DFT results

Task: estimate the transition-state theory on RPBE with r2SCAN+rVV10's prefactor result for an individual W atom on the (100) surface of Cu (remark: the same calculation in r2SCAN+rVV10 missed its lab check on barriers; functionals disagree on its spin; the prefactor is assumed, and may be tenfold off).
Answer: surface exchange rate per path for the adatom at 25 °C 8400 s⁻¹, surface exchange rate per path for the adatom at 100 °C 420000 s⁻¹, surface exchange rate per path for the adatom at 250 °C 3.7e+07 s⁻¹ and surface exchange rate per path for the adatom at 400 °C 4.3e+08 s⁻¹